Compound & Symmetry & Theory & Remark & Calculated band gap [eV] & experiment \\
\hline
tetragonal Cs$_2$GaH$_4$I & P4/nbm, #125 & HSE06 hybrid DFT & - & 5.3 & - \\
cubic cesium auride & Pm-3m, #221 & HSE06 hybrid DFT & - & 1.1 & optical gap = 2.6 eV (CsCl type, 298 K) \\
orthorhombic Ti$_3$CoB$_2$ & Amm2, #38 & DFT (PBE) & - & 0.0 & - \\
NiCrS2 & R3m & r2SCAN+rVV10 & - & 0.0 & - \\
Ar2AgVF6 & Fm-3m & HSE06 hybrid DFT & - & 3.0 & - \\
rhombohedral Be$_2$NF & R-3m, #166 & HSE06 hybrid DFT & - & 6.4 & - \\
Tl2IBr & Fm-3m & HSE06 hybrid DFT & - & 2.2 & - \\
triclinic HSi$_2$O$_3$Cl & P1, #1 & optB86b-vdW & - & 6.4 & - \\
trigonal HfMoO$_4$(TeO$_3$) & P3, #143 & HSE06 hybrid DFT & - & 5.3 & - \\
monoclinic erbium chloride & C2/m, #12 & HSE06 hybrid DFT & 4f levels left out & 6.0 & - \\
Rb2TeO4 & I4/mmm & HSE06 hybrid DFT & - & 2.9 & - \\
orthorhombic boron oxyfluoride & Cmc2$_1$, #36 & HSE06+D3 & - & 8.9 & - \\
orthorhombic sodium sulfide & Amm2, #38 & r2SCAN meta-GGA & - & 2.8 & - \\
half-Heusler lithium zinc arsenide & - & HSEsol & - & 1.6 & band gap = 1.51 eV \\
rhombohedral Li$_4$Fe$_3$GaO$_8$ & R-3m, #166 & r2SCAN+U & - & 2.0 & - \\
orthorhombic Ag$_2$SnTe$_3$ & Cmc2$_1$, #36 & HSE06 hybrid DFT & - & 0.0 & Ag2SnTe3 (phase not stated): band gap = 0.08 eV (electrical) \\